DFT results

Q: What does r2SCAN give for monoclinic Y2CoVN4 (#4)?
A: The atomic volume is 11.5 Å3/atom.

Q: What does r²SCAN+U give for monoclinic Y4FeTaO10 (#6)?
A: The total magnetic moment per atom is 0.00 μB per atom.

Q: What does r²SCAN+rVV10 give for Bi2PdHfO6 (P1)?
A: The enthalpy of formation is -1.80 eV per atom.

Task: estimate the r2SCAN result for monoclinic ScGaO2 (#14).
Answer: atomic volume 13.1 Å3/atom